Simulation summary

crystal	case	theory	remark	result
P42/nmc tetragonal ZrO2, Nd on 6.25% of cation sites, compensating O vacancies on 1.56% of O sites	film constrained in plane to the (111) net of the polar phase, biaxially strained by 0%, own lowest-energy orientation, alloy modeled by one Zr30Nd2O63 SQS	HSE06 on r²SCAN+rVV10 geometries	not checked against measurements; the tetragonal cell is distorted, and is tetragonal only on average; 4f levels left out	calculated band gap (counting any defect levels) 5.5 eV
(Mg, Hf)-codoped w-AlN with Mg on 8.33% and Hf on 8.33% of cation sites	(0001) thin film under +3% biaxial strain, one quasirandom Al40Mg4Hf4N48 supercell	r2SCAN	the same calculation in HSE06 missed its lab check	calculated band gap (counting any defect levels) 3.1 eV
halite-structured GaN with a cation-site Zn occupancy of 6.25% and compensating nitrogen vacancies making up 2.08% of the N sublattice	cell and ions relaxed to zero stress, single Ga45Zn3N47 SQS cell	PBEsol	the same calculation in HSE06 missed its lab check	calculated band gap (counting any defect levels) 0.4 eV
(Ca, Si)-codoped w-AlN with Ca on 12.5% and Si on 12.5% of cation sites	cell and ions relaxed to zero stress, single Al36Ca6Si6N48 SQS cell	HSE06	this method missed its lab check	calculated band gap (counting any defect levels) 3.8 eV
antipolar orthorhombic (Pbca) Hf0.5Zr0.5O2	clamped to the polar phase's (001) plane at 0% biaxial strain, in its own lowest orientation, one quasi-random Hf16Zr16O64 cell	r²SCAN+rVV10	not checked against measurements	calculated band gap 4.5 eV
Ti-doped polar orthorhombic Hf0.5Zr0.5O2 (Pca2₁) with Ti on 9.38% of cation sites	stress-free, one Zr15Hf14Ti3O64 SQS, homogeneous ferroelectric reversal, oxygen shifting across the cation planes via the Pbcm phase	HSE06 on r²SCAN+rVV10 geometries	-	calculated band gap (at the transition state) 4.7 eV
Sc-doped monoclinic HfO2 (P21/c) with Sc on 6.25% of cation sites and charge-compensating vacancies on 1.56% of O sites	film constrained in plane to the (111) net of the polar phase, biaxially strained by -2%, own lowest-energy orientation, alloy modeled by one Hf30Sc2O63 SQS	r²SCAN+rVV10	not checked against measurements; the monoclinic phase is strongly distorted	calculated band gap (counting any defect levels) 4.2 eV
polar o-ZrO2 with 3.12% of the cations replaced by Be and 1.56% of the O sites left vacant as compensation	(001) thin film under -2% biaxial strain, one quasirandom Zr31BeO63 supercell	HSE06 on r²SCAN+rVV10 geometries	not checked against measurements	calculated band gap (counting any defect levels) 5.2 eV
wurtzite Ga0.75Sc0.25N alloyed with Gd at 8.33% of the cation sites	cell relaxed to zero stress, single Ga32Sc12Gd4N48 SQS, lowest-energy polarization inversion path found with no imposed uniformity, 48 f.u.	HSE06 on r²SCAN+rVV10 geometries	4f levels left out	calculated band gap (at the transition state) 3.1 eV
monoclinic (P21/c) HfO2 with Al on 12.5% of the cation sites and compensating vacancies on 3.12% of the O sites, with the dopants clustered on neighbouring sites	no applied stress or strain, modeled with a Hf28Al4O62 cell	HSE06 on r²SCAN+rVV10 geometries	not checked against measurements	calculated band gap (counting any defect levels) 5.4 eV
hexagonal wurtzite AlN containing scandium on 50% of cation sites, arranged as whole columns along [0001]	lowest unconstrained ferroelectric switching pathway identified for 48 f.u., Al24Sc24N48 supercell, zero external stress	HSE06 on r²SCAN+rVV10 geometries	-	calculated band gap (at the transition state) 2.3 eV
perovskite (SrHfO3)_8 cell with Mg occupying 1 and Ta occupying 2 of the Hf positions	most stable of the configurations tested, unstressed P-1 structure	HSE06 on r²SCAN+rVV10 geometries	not checked against measurements	calculated band gap 5.1 eV
m-ZrO2 (space group P21/c) with substitutional Y at 6.25% and Sc at 6.25% of cation sites plus charge-compensating vacancies at 3.12% of O sites	cell and ions relaxed to zero stress, single Zr28Y2Sc2O62 SQS cell	HSE06 on r²SCAN+rVV10 geometries	not checked against measurements	calculated band gap (counting any defect levels) 5.2 eV
polar orthorhombic (Pca21) HfO2 with Al on 6.25% of the cation sites, Ce on 3.12% of the cation sites and compensating vacancies on 1.56% of the O sites	stress-free, one quasi-random Hf29Al2CeO63 cell, uniform polarization reversal with the polar and spacer layers swapping roles	HSE06 on r²SCAN+rVV10 geometries	another path to the same state is lower	calculated band gap (at the transition state) 3.6 eV
monoclinic (P21/c) ZrO2 with Co on 3.12% of the cation sites and compensating vacancies on 1.56% of the O sites	stress-free, one quasi-random Zr31CoO63 cell	r²SCAN+rVV10	not checked against measurements	calculated band gap (counting any defect levels) 2.2 eV
zinc blende AlN with Mg on 4.17% of the cation sites and O on 4.17% of the anion sites	stress-free, one quasi-random Al46Mg2N46O2 cell	HSE06 on r²SCAN+rVV10 geometries	this method missed its lab check	calculated band gap (counting any defect levels) 4.3 eV
antipolar orthorhombic (Pbca) Hf0.5Zr0.5O2 doped with 6.25 cat.% Sc, charge-compensated by oxygen vacancies on 1.56% of the O sites	film constrained in plane to the (111) net of the polar phase, biaxially strained by -1%, own lowest-energy orientation, alloy modeled by one Hf15Zr15Sc2O63 SQS	HSE06 on r²SCAN+rVV10 geometries	not checked against measurements	calculated band gap (counting any defect levels) 5.1 eV
polar orthorhombic (Pca21) ZrO2 with La on 3.12% of the cation sites, Gd on 3.12% of the cation sites and compensating vacancies on 1.56% of the O sites	stress-free, one quasi-random Zr30LaGdO63 cell, uniform polarization reversal with the polar and spacer layers swapping roles	HSE06 on r²SCAN+rVV10 geometries	4f levels left out	calculated band gap (at the transition state) 5.1 eV
Si-doped polar orthorhombic ZrO2 (Pca2₁) with Si on 6.25% of cation sites	(001)-oriented film at -2% epitaxial strain, biaxial, one Zr30Si2O64 special quasirandom structure, uniform switching in which polar layers become spacers and vice versa	HSE06 on r²SCAN+rVV10 geometries	-	calculated band gap (at the transition state) 5.7 eV
(Ga, Gd)-codoped w-AlN with Ga on 16.7% and Gd on 16.7% of cation sites	cell and ions relaxed to zero stress, single Al32Ga8Gd8N48 SQS cell	HSE06	this method missed its lab check; 4f levels left out	calculated band gap (counting any defect levels) 4.0 eV
polar orthorhombic ZrO2 containing Sn on 6.25% of cation sites and uncompensated V_O on 3.12% of O sites	cell and ions relaxed to zero stress, single Zr30Sn2O62 SQS cell	PBEsol	not checked against measurements	calculated band gap (counting any defect levels) 2.4 eV
N-doped rutile TiO2 (2 N on O sites and 1 O vacancy per 8 formula units)	minimum-energy arrangement among those tried, cell and ions relaxed to zero stress, Imm2	DD-PBE0 on r²SCAN+rVV10 geometries	not checked against measurements	calculated band gap 3.0 eV
(Ca, Nb)-codoped w-GaN with Ca on 4.17% and Nb on 2.08% of cation sites	cell relaxed to zero stress, single Ga45Ca2NbN48 SQS, lowest-energy polarization inversion path found with no imposed uniformity, 48 f.u.	HSE06 on r²SCAN+rVV10 geometries	-	calculated band gap (at the transition state) 2.9 eV
NaCl-type GaN with Yb substituting 33.3% of the cations	cell and ions relaxed to zero stress, single Ga32Yb16N48 SQS cell	PBEsol	the same calculation in HSE06 missed its lab check; 4f levels left out	calculated band gap (counting any defect levels) 1.6 eV
a (110) superlattice of rutile TiO2 and SiO2	2 and 2 cation planes in turn, stress-free, space group Pmma	DD-PBE0 on r²SCAN+rVV10 geometries	not checked against measurements	calculated band gap 3.0 eV
sphalerite-structure AlN:(Zn,V) with 33.3 at.% Zn and 16.7 at.% V relative to all cations	cell and ions relaxed to zero stress, single Al24Zn16V8N48 SQS cell	LDA	the same calculation in HSE06 missed its lab check	calculated band gap (counting any defect levels) 0.1 eV
SrHfO3 with the perovskite structure	film orientation (001), biaxial strain +1%, space group Pnma (No. 62)	HSE06 on r²SCAN+rVV10 geometries	not checked against measurements	calculated band gap 5.8 eV
Al-doped monoclinic ZrO2 (P21/c) with Al on 18.8% of cation sites and charge-compensating vacancies on 4.69% of O sites	cell and ions relaxed to zero stress, single Zr26Al6O61 SQS cell	PBEsol	not checked against measurements	calculated band gap (counting any defect levels) 3.6 eV
polar orthorhombic (Pca21) HfO2 with La on 6.25% of the cation sites and Nb on 6.25% of the cation sites	stress-free, one quasi-random Hf28La2Nb2O64 cell, uniform polarization reversal with oxygen crossing the cation planes, through Pbcm	HSE06 on r²SCAN+rVV10 geometries	-	calculated band gap (at the transition state) 4.6 eV
perovskite SrTiO3 with 3 La for Sr and 3 Al for Ti in 8 formula units	one quasi-random cell, stress-free, space group P1	DD-PBE0 on r²SCAN+rVV10 geometries	not checked against measurements	calculated band gap 3.5 eV
zinc-blende-type Al0.75Sc0.25N alloyed with Lu at a cation fraction of 2.08%	cell and ions relaxed to zero stress, single Al35Sc12LuN48 SQS cell	HSE06 on r²SCAN+rVV10 geometries	this method missed its lab check	calculated band gap (counting any defect levels) 4.1 eV
P42/nmc tetragonal HfO2, Gd on 12.5% of cation sites, compensating O vacancies on 3.12% of O sites	film constrained in plane to the (001) net of the polar phase, biaxially strained by 0%, own lowest-energy orientation, alloy modeled by one Hf28Gd4O62 SQS	HSE06 on r²SCAN+rVV10 geometries	not checked against measurements; the tetragonal cell is distorted, and is tetragonal only on average; 4f levels left out	calculated band gap (counting any defect levels) 5.9 eV